Calculated properties

Cu2MgSiTe4 (I-42m)
functional: DD-RSH-CAM with spin-orbit coupling
calculated DD-RSH-CAM minimum direct gap minus fundamental gap: 0.11 eV

B4C (Cm)
functional: DD-RSH-CAM
calculated DD-RSH-CAM minimum direct gap minus fundamental gap: 0.32 eV

PtGeS (Pca2_1)
functional: DD-RSH-CAM with spin-orbit coupling
calculated DD-RSH-CAM minimum direct gap minus fundamental gap: 0.53 eV

barium cadmium niobate (Ba3CdNb2O9) (P-3m1)
functional: DD-RSH-CAM with spin-orbit coupling
calculated DD-RSH-CAM minimum direct gap minus fundamental gap: 0.15 eV

tin(IV) bromide (SnBr4) (P2_1/c)
functional: DD-RSH-CAM with spin-orbit coupling
calculated DD-RSH-CAM minimum direct gap minus fundamental gap: 0.00 eV

InSbS3 (Cmc2_1)
functional: DD-RSH-CAM with spin-orbit coupling
calculated DD-RSH-CAM minimum direct gap minus fundamental gap: 0.64 eV

AgZn2BO4 (I-42m)
functional: DD-RSH-CAM with spin-orbit coupling
calculated DD-RSH-CAM minimum direct gap minus fundamental gap: 1.07 eV

Ag2SiS3 (P2_1/c)
functional: DD-RSH-CAM with spin-orbit coupling
calculated DD-RSH-CAM minimum direct gap minus fundamental gap: 0.18 eV

BaLaGaO4 (P212121)
functional: DD-RSH-CAM with spin-orbit coupling
calculated DD-RSH-CAM minimum direct gap minus fundamental gap: 0.02 eV

ScAsSe (Pnma)
functional: DD-RSH-CAM with spin-orbit coupling
calculated DD-RSH-CAM minimum direct gap minus fundamental gap: 0.63 eV

ZnBeGe2N4 (I-4)
functional: DD-RSH-CAM with spin-orbit coupling
calculated DD-RSH-CAM minimum direct gap minus fundamental gap: 0.00 eV

Sn2(BF4)F3 (Pnma)
functional: DD-RSH-CAM with spin-orbit coupling
calculated DD-RSH-CAM minimum direct gap minus fundamental gap: 0.02 eV